DFT results

an O vacancy in amorphous InGaZnO4 of low density (5.24 g/cm³), 168-atom sample no. 6; r2SCAN + transition-state theory (remark: a learned potential made the glass; not checked against measurements; corrected for the glass's own relaxation); trap-limited defect diffusivity at 100 °C as log10(D in cm²/s), EF at the CBM, trapping in charge state 0 -23.7
amorphous indium tin zinc oxide (In:Sn:Zn = 4:1:1 in atomic ratio) with interstitial hydrogen, 150-atom cell, configuration 4; r2SCAN + transition-state theory (remark: a learned potential made the glass; the activation energy is too high, to judge by measurements on In-Ga-Zn oxides); log10 diffusion coefficient (cm²/s) of the defect with charge +1 at T = 100 °C -17.0; log10 diffusion coefficient (cm²/s) of the defect with charge +1 at T = 200 °C -13.6; log10 diffusion coefficient (cm²/s) of the defect with charge +1 at T = 300 °C -11.4; log10 diffusion coefficient (cm²/s) of the defect with charge +1 at T = 400 °C -9.9
interstitial H in amorphous In-Hf-Zn oxide (In:Hf:Zn = 3:1:2), 145-atom sample no. 3; HSE06 (relaxed in HSE06) + transition-state theory with r2SCAN prefactors (remark: a learned potential made the glass; the activation energy is too high, to judge by measurements on In-Ga-Zn oxides); trap-limited defect diffusivity at 100 °C as log10(D in cm²/s), EF at the CBM, trapping in charge state -1 -18.3; trap-limited defect diffusivity at 200 °C as log10(D in cm²/s), EF at the CBM, trapping in charge state -1 -14.8; trap-limited defect diffusivity at 300 °C as log10(D in cm²/s), EF at the CBM, trapping in charge state -1 -12.5; trap-limited defect diffusivity at 400 °C as log10(D in cm²/s), EF at the CBM, trapping in charge state -1 -10.9
H at an interstitial site in amorphous In-Mg oxide (In:Mg = 5:1 at. ratio), 145-atom cell, configuration 1; HSE06 (relaxed in HSE06) + transition-state theory with r2SCAN prefactors (remark: a learned potential made the glass; the activation energy is too high, to judge by measurements on In-Ga-Zn oxides); log10 diffusion coefficient (cm²/s) of the defect with charge +1 at T = 100 °C -19.1; log10 diffusion coefficient (cm²/s) of the defect with charge +1 at T = 200 °C -15.5; log10 diffusion coefficient (cm²/s) of the defect with charge +1 at T = 300 °C -13.3; log10 diffusion coefficient (cm²/s) of the defect with charge +1 at T = 400 °C -11.7